Simulation summary

Calculations on a (111)-oriented surface of dinickel silicide [No. 225] (t_film = 15.2 Å) with r2SCAN yield a density of states within about 0.2 eV of the Fermi energy of 0.594 states/eV per atom.
Calculations on Gd₃Ag₃SiGe₂ [No. 174] with HSE06 yield a density of states within about 0.4 eV of the Fermi energy of 0.133 states/eV per atom, a near-EF spin polarization of 4.43 % and a maximum spin magnetic moment on a single atom of 7.089 μB.